When NaKTl2Br4 (Cmmm) is calculated with DFT-HSE06 (remark: doubtful: it includes the strain energy of another functional's geometry), the formation energy referenced to the Cmmm phases of NaTl3Br4 and NaK3Br4 is 0.437 meV atom⁻¹.

We ran DFT-PBEsol on IrGaS (Pmn2_1) (remark: doubtful) and found that its average high-frequency dielectric constant is 20.27 and its polarization-averaged long-wavelength refractive index is 4.503.

We ran DFT-r2SCAN on MnRhPtGa (F-43m) (remark: without LO-TO splitting) and found that its top zone-centre optical mode is 238 cm⁻¹.

We ran RS-DDH on Al4TiO8 (C2/m) and found that its calculated E_g is 5.27 eV.

When Si4GeSn3 (Pmm2) is calculated with MACE-MPA-0 (machine-learned potential), the volume is 25.9 Å3/atom.

When GeSbTe3 (P21/m) is calculated with DFT-HSE06, the calculated E_g is 0.00 eV.

We ran PET-MAD-S 1.6 (machine-learned potential) on ordered Sn0.125Si0.875 (Amm2) and found that its volume is 21.8 Å3/atom.

We ran DFT-PBEsol on Cd3Sn2SeTe4 (I4mm) and found that its electronic DOS in a window of about ±0.2 eV centered on the Fermi energy is 0.193 states/eV per atom.

We ran DFT-PBEsol on RbLuRuH6 (F-43m) (remark: doubtful) and found that its reciprocal of the direction-averaged inverse hole effective mass is 3.537 mₑ.

We ran DFT-PBEsol on Zr2MoAu (Fm-3m) (using the Ti2MoAu cell parameters) (remark: without LO-TO splitting) and found that its top zone-centre optical mode is 243 cm⁻¹.

We ran DFT-r2SCAN on Ta2WN3 (R32) and found that its electronic DOS in a window of about ±0.4 eV centered on the Fermi energy is 0.340 states/eV per atom, its G_H is 215.3 GPa, its modulus of elasticity (Hill average) is 541.6 GPa, its highest Γ-point phonon frequency of the simulation cell is 579.9 cm⁻¹, its formation energy referenced to the P-6m2 phases of WN and TaN is -12.62 meV atom⁻¹ and its ν_H is 0.258.

We ran PET-OMAD-S (machine-learned potential) on NbIrAl2 (P4/mmm) and found that its formation energy per atom is -0.58 eV/atom.

We ran WC on CoAuP (P4/nmm) (remark: without LO-TO splitting) and found that its top zone-centre optical mode is 373 cm⁻¹.

We ran BEEF-vdW on La2Sc2AlN5 (R3m) and found that its formation energy per atom is -1.26 eV/atom.

When PbTi2O5 (Pmmn) is calculated with AM05+U (remark: doubtful), the effective mass of electrons is 1.48 mₑ.

When Al2CO (I-42d) is calculated with WC, the volume is 11.3 Å3/atom.

When ScBr2Cl (P1) is calculated with PET-OMat-S+D3(BJ) (machine-learned potential), the frequency of the lowest Γ-point optical mode (negative values denote imaginary frequencies) is 54.56 cm⁻¹.

We ran DFT-r2SCAN on HgCdSTe (R3m) and found that its density is 6.462 g cm⁻³, its mean nearest-neighbour distance is 2.628 Å, its unit cell dimension a is 4.407 Å, its cell length c is 43.32 Å and its average nearest-neighbor distance at the 4-coordinate Cd site is 2.703 Å.

We ran WC on ZnTiN2 (I-42d) and found that its effective mass of electrons is 0.70 mₑ.

We ran PET-OMAD-S (machine-learned potential) on ordered AlP0.6As0.4 (Imm2) and found that its G_H is 39.50 GPa, its modulus of elasticity (Hill average) is 101.2 GPa, its ν_H is 0.281, its empirical-model Hv is 5.964 GPa, its speed of sound (longitudinal, polycrystalline) is 6.649 km/s and its v_t (polycrystal) is 3.669 km/s.

When B2 TiRu (Pm-3m) (+2.25% shear strain between [001] and [110]) is calculated with DFT-r2SCAN, the mean nearest-neighbour distance is 2.628 Å, the shortest Ti–X distance (X in the first shell) is 2.628 Å and the longest Ti bond length in the first coordination shell is 2.684 Å.

We ran DFT-PBEsol on Ba2Nb2O7 (C2/m) (remark: without LO-TO splitting) and found that its top zone-centre optical mode is 880 cm⁻¹.

When NbRhSi (F-43m) is calculated with SevenNet-l3i5+D3(BJ) (machine-learned potential) (remark: without LO-TO splitting), the top zone-centre optical mode is 290 cm⁻¹.

We ran evGW0@r2SCAN on Cu2InGaS4 (I-4) and found that its calculated direct gap E_g,dir is 3.182 eV.